Q: What does DFT (r2SCAN) give for a Mg₂Rh₅ZnB₂(100) slab (P4/mbm)?
A: The surface energy γ is 2.09 J/m2.

Q: What does hybrid DFT (HSE06) give for Li₂TiF₆ (P4₂/mnm)?
A: The calculated band-gap energy is 6.79 eV.

Q: What does r2SCAN+rVV10 give for Bi₂ZnZrO₆ (P2₁)?
A: The calculated band-gap energy is 2.65 eV.

Task: estimate the DFT (r2SCAN) result for Ca₃NbO₅ (P2₁/c).
Answer: crystallographic density D_x 4.15 g cm⁻³, formation energy with respect to competing phases 74 meV atom⁻¹ and energy of cohesion 6.09 eV atom⁻¹